optB88-vdW//rev-vdW-DF2 gives SiCl<sub>2</sub>CH<sub>3</sub>* → CH<sub>3</sub>* + SiCl<sub>2</sub>* on Cu(111) (remark: not checked against measurements) a reaction energy (each species adsorbed separately) of 1.02 eV.
harmonic transition-state theory on rev-vdW-DF2 gives the reaction MoO2(acac)2* + O* → MoO2(acac)* + CH3C(O)2CHC(CH3)O* on Mo(321) (acac: acetylacetonate) (remark: this method missed its lab check on barriers; the barrier may be far too high, as the path may not begin at the reactant's lowest pose; only an estimate, as no saddle converged) a log10 of the forward rate constant in s⁻¹ (200 °C, per site at unit coverages) of -11.3, a log10 of the forward rate constant in s⁻¹ (300 °C, per site at unit coverages) of -7.2, a log10 of the forward rate constant in s⁻¹ (400 °C, per site at unit coverages) of -4.3 and a log10 of the backward rate constant in s⁻¹ (300 °C, per site at unit coverages) of -14.3.
LC-ωPBE-D3(BJ)/SMD//B3LYP-D4 predicts that H<sub>3</sub>PO<sub>4</sub>-mediated aqueous Si–O bond hydrolysis in the SiF<sub>3</sub>-OSi(NH<sub>2</sub>)<sub>3</sub> cluster model of SiO_xN_y (with 3 extra explicit water molecules and 1 M etchant, via an associative route) (remark: this method missed its lab check) has a Gibbs energy of the fifth transition state relative to the separated reactants (H transfer, 25 °C) of -1.9 kJ/mol, a Gibbs energy of the fifth intermediate relative to the separated reactants (adduct, 25 °C) of -8.9 kJ/mol, a Gibbs energy of the sixth transition state relative to the separated reactants (Si-O breaks, 25 °C) of 2.2 kJ/mol and a Gibbs energy of the product complex relative to the separated reactants (25 °C) of -23.1 kJ/mol.
transition-state theory on ωB97M-V//r²SCAN+rVV10 gives the reaction Mo(NtBu)2(NMe2)* + H2 → MoH(NtBu)2* + HNMe2 on methylated amorphous SiO2 (a model of SiOCH), with 2.8 Si-CH3 and 1.4 OH per nm², carrying the product of O-H* + Mo(NtBu)2(NMe2)2 → O-Mo(NtBu)2(NMe2)* + HNMe2 (1.45 nm² cell, gas at 10 Pa) (remark: not checked against measurements; one patch of a glass that a learned potential made; the reference surface relaxed to a lower form; the slab may have a lower form) a Arrhenius activation energy of the reaction from the adsorbed state (250 °C) of 1.39 eV, a log10 of the rate constant of the reaction from the adsorbed state in s⁻¹ (250 °C) of -2.8, a log10 of the reverse rate constant in s⁻¹ (250 °C) of -3.2, a Arrhenius activation energy of desorption of the gaseous product (250 °C) of 0.99 eV, a log10 of the rate constant of desorption of the gaseous product in s⁻¹ (250 °C) of 8.0 and a log10 of the reaction probability per collision (250 °C) of -15.9.
ωB97M-V//r²SCAN+rVV10 with a CCSD(T) cluster correction gives the reaction N-SiH2(NEt2)* + NH3 → N-SiH2(NH2)* + HNEt2 (co-reactant's ligand exchange; following N-H* + SiH2(NEt2)2 → N-SiH2(NEt2)* + HNEt2; the grafted Si is bonded to one NH of the surface) on β-Si<sub>3</sub>N<sub>4</sub>(0001) surface with 6.0 NH<sub>2</sub>/nm² and 6.0 NH/nm² (1.50 nm² simulation cell) (remark: r2SCAN+rVV10 missed its lab check on barriers) an activation barrier (from the adsorbed state) of 1.63 eV, a transition-state energy (relative to the separated reactants) of 1.34 eV, a reverse barrier (from the adsorbed products) of 1.50 eV and an overall barrier (largest rise from any state to a later one, desorption included) of 1.63 eV.
ωB97M-V/SMD//B3LYP-D4 gives Si(OSiH<sub>3</sub>)<sub>3</sub>–CH<sub>3</sub> + HF (aqueous Si–C cleavage, low-k organosilicate cluster model) (1 M etchant, +3 explicit H2O, direct reaction, no adduct formed) (remark: this method missed its lab check) a Gibbs energy of the reactant complex relative to the separated reactants (25 °C) of 33.2 kJ/mol, a Gibbs energy of the transition state relative to the separated reactants (Si-F forms, Si-C breaks and 4 H transfers, 25 °C) of 174.9 kJ/mol and a Gibbs energy of the product complex relative to the separated reactants (25 °C) of -71.2 kJ/mol.
ωB97M-V//r²SCAN+rVV10 predicts that the reaction In* + 3 F* + 2 SiBr4(g) → In vacancy + InFBr2(g) + 2 SiFBr3(g) at a top In atom (originally bonded to 6 F) on InF<sub>3</sub> (01-12) surface (in-plane supercell area: 1.17 nm2) (remark: r2SCAN+rVV10 missed its lab check on which materials etch) has an overall reaction energy per atom removed of 2.07 eV.
r²SCAN+rVV10 gives an O atom (bonded to C, and to Al and Ru of the surface) of intact adsorbed EtCOOH on clean RuAl(110) (adsorbed at an areal density of 1.00/nm²) a bond length O-C of 1.36 Å, a bond length O-Al (to the surface) of 1.93 Å, a bond length O-Ru (to the surface) of 2.22 Å and a height above the adsorbate-free surface's top heavy atom of 1.6 Å.
HSE06 hybrid DFT gives the complex formed by an Al-on-Ga substitution and a N self-interstitial in wurtzite gallium nitride (charge +2, spin 1/2, about C1 symmetry, nucleus: N with 4 Ga at 1.88 to 1.95 Å, 3.84 Å from the atom with the most spin) a principal ¹⁴N hyperfine value (smallest in size) of 4.01 MHz, a principal ¹⁴N hyperfine value (middle in size) of 4.06 MHz, a principal ¹⁴N hyperfine value (largest in size) of 8.96 MHz and a core-polarization part of the isotropic ¹⁴N hyperfine coupling of -1.52 MHz.
DFT (PBEsol) gives randomly placed Ir atoms on Si sites in IrSi (space group Pnma) (6.0 per 100 lattice sites, or 12% of the Si sites) (remark: a cell changed shape, which a film might not allow) a density of states at the Fermi level of 0.44 states/(eV atom).
ωB97X-D3(BJ) gives the vapor-phase conversion of Ru(C<sub>6</sub>H<sub>6</sub>) into RuH(C<sub>6</sub>H<sub>6</sub>)(SiH<sub>3</sub>) via SiH<sub>4</sub> oxidative addition a Si-H distance (broken bond, in the product) of 2.27 Å, a Si-H Mayer bond order (broken bond, in the product) of 0.14, a Ru-Si distance (new bond in the product) of 2.34 Å, a Ru-Si Mayer bond order (new bond in the product) of 0.93, a Ru-H distance (new bond in the product) of 1.60 Å and a Ru-H Mayer bond order (new bond in the product) of 0.79.
RPBE on r²SCAN+rVV10 geometries gives an isolated Sb atom on suspended single-layer h-BN containing a hexavacancy whose 6 edge atoms are each passivated by one H (remark: the same calculation in r2SCAN+rVV10 missed its lab check) an energy relative to the free atom (at the transition state for passing through) of 1.94 eV and an energy relative to an adatom on the pristine sheet (at the transition state for passing through) of 1.83 eV.